First-principles data

1. argutite (GeO2), Ni-for-Ge substitution, spin-polarized, total moment 0 μB at charge state 0 and 1 μB at charge state -1: DD-r2SCAN (remark: such values missed their lab check) Franck–Condon shift d_FC in charge state 0, from the geometry of charge state -1 1.00 eV, HR factor, q = 0, starting at the q = -1 geometry 15, effective phonon energy ħΩ in charge state 0, along the 0/-1 configuration coordinate 62 meV, Franck–Condon shift d_FC in charge state -1, from the geometry of charge state 0 1.07 eV, HR factor, q = -1, starting at the q = 0 geometry 15, effective phonon energy ħΩ in charge state -1, along the 0/-1 configuration coordinate 63 meV
2. hydroxylated α-Al2O3(0001) termination with 15.3 μ-OH/nm², Al atom (bonded to 3 O, and to O of the surface) of intact adsorbed Al(OMe)3, adsorbed at an areal density of 0.73/nm²: PBEsol ΔSCF on r2SCAN+rVV10 geometries (remark: its lab check passed, but had no case like this; its calibration, in a metal, may not carry over) Al 2p3/2 binding energy (referenced to the vacuum level of the adsorbate-free surface, calibrated to one measured line) 78.19 eV
3. zinc-blende GaP [F-43m], Pd on Ga's site, in its lowest form at each charge: DD-r2SCAN (remark: not checked against measurements) V_rel (q = -2, E_F = VBM) -0.3 Å3, relaxation volume ΔV_rel of the -2 charge state, Fermi energy at the conduction band edge 5.4 Å3, strain derivative of the defect formation energy, dE_f/dε, for biaxial tension in the (001) plane, q = -2, E_F at the VBM 2 meV/%, rate of change of the formation energy with uniaxial-stress tensile strain along [110], q = -2, Fermi energy at the valence band edge, lowest value over orientations -24 meV/%, max. dE_f/dε over orientations (uniaxial stress ∥ [110], tensile ε > 0, q = -2, E_F = E_VBM) 26 meV/%
4. surface reaction SiCl4* → SiCl3* + Cl* over NiSi(111) (Ni/Si termination) at a Me-amd coverage of 1.9 per nm², 1.54 nm² cell, Me-amd: N,N'-dimethylacetamidinate: optB88-vdW//rev-vdW-DF2 (remark: the same calculation in rev-vdW-DF2 missed its lab check on clean surfaces' barriers; the search may have missed a lower arrangement of the layer; the saddle is mainly another motion than the bond's breaking; the clean surface's cell may differ in width) change in transition-state energy from the clean surface, with both energies relative to the gas -0.16 eV
5. the aqueous cleavage of the B-F bond of [BF3-F]⁻ by water (helped by HF), 3 further explicit waters, etchant at 1 mol/L, an alternative to the lowest path found, dissociative path: PBE0-D3(BJ)/SMD//B3LYP-D4 (remark: this method missed its lab check; rough, as a constrained structure stands in for a saddle) ΔG‡ at 25 °C (maximum rise in G from the reactants or any prior minimum) 151.8 kJ mol⁻¹
6. reaction Ru(tmm)(CO)3* → Ru(tmm)(CO)2* + CO* on Al-terminated RuAl(100) precovered with 1.9 tmm per nm², 1.61 nm² cell, tmm: trimethylenemethane: harmonic transition-state theory on RPBE//rev-vdW-DF2 (remark: may be too fast, as any rise to the separated fragments isn't counted; the reactant is unbound in this method, so this means little) log10(k_f/s⁻¹) at 200 °C 10.1, log10(k_f/s⁻¹) at 300 °C 10.6, log10(k_f/s⁻¹) at 400 °C 10.9
7. amorphous Ga-Zn mixed oxide with a molar Ga-to-Zn ratio of 1:2, Ga atom (bonded to 4 O; 3.33 Å from the defect) at an O vacancy (charge +2; the missing O was bonded to 1 Ga and 2 Zn; nearest metals Zn at 1.7 Å, Ga at 2.6 Å, Zn at 3.1 Å, Zn at 3.2 Å and Ga at 3.3 Å): r2SCAN meta-GGA (remark: such values missed their lab check; a learned potential made the glass) ⁷¹Ga quadrupolar coupling constant C_Q 18.3 MHz, EFG asymmetry parameter η 0.61
8. Pt [Fm-3m], free-standing 0.68 nm thick (111) film, 3 atomic layers, with 7.5 F atoms/nm² adsorbed in an ordered layer on the top face, 300 K, current along [10-1]: DFT (PBEsol) (remark: not checked against measurements) ballistic Landauer conductance per width 13.1 G₀/nm, ballistic Landauer conductance per cross-sectional area G/A 1.49 ×10¹⁵ S/m², ballistic conductance per unit area relative to bulk 0.699, σ/σ_bulk (same constant τ) 0.583, ballistic conductance ratio G/G_clean (same crystallographic direction) 0.781
9. the aqueous cleavage of the Si-O bond of SiF3-OAl(OH)2(H2O) (a cluster model of a silicate of Al) by HF, 3 further explicit waters, etchant at 1 mol/L, associative path: PBE0-D3(BJ)/SMD//B3LYP-D4 (remark: this method missed its lab check; in ωB97M-V/SMD it lies below a neighboring minimum, so is no barrier from that side; includes the metal's uptake of water; the metal may hold too few waters; forms with a further bridge, which can be much lower, were left out) fourth transition-state free energy with respect to infinitely separated reactants (hydrogen transfer, 25 °C) -17.5 kJ mol⁻¹
10. gas-phase oxidative addition of SiH2Cl2 to CoH(PF3)3 to form CoH2(SiHCl2)(PF3)3: ωB97X-D3(BJ) r_Si–H (broken bond, product geometry) 2.11 Å, BO_Mayer(Si–H) of the broken bond in the product 0.19, distance between the newly bonded Co and Si atoms in the product 2.20 Å, Mayer bond index for the Co-Si bond formed in the product 0.81, distance between the newly bonded Co and H atoms in the product 1.47 Å, Mayer bond index for the Co-H bond formed in the product 0.64
11. α-cristobalite SiO2(101) surface with 4.9 single silanol groups per nm², W atom (in F4W; bonded to 4 F, and to 2 O of the surface) of the adsorbed product of the step O-H* + O-WF5* → (O)2WF4* + HF (earlier: WF6 binds at O-H and loses F as HF), adsorbed at an areal density of 0.61/nm²: r2SCAN+rVV10 (remark: the product may have lower forms) length of the shortest tungsten–fluorine bond 1.85 Å, longest W–F bond length 1.87 Å, W–O(surf) bond length 1.86 Å, z − z(top heavy atom of the adsorbate-free surface) 1.0 Å
12. bare Si(100), with buckled dimers (p(2×2)), band of the Si-Cl stretch of Cl bonded to Si (one mode per cell) at the reacting site after the step HfCl4 → HfCl3* + Cl*, 1.2 nm² cell: r2SCAN+rVV10 (remark: not checked against measurements; the product may have lower forms) per-cell infrared absorption intensity for light polarized normal to the surface 17 km/mol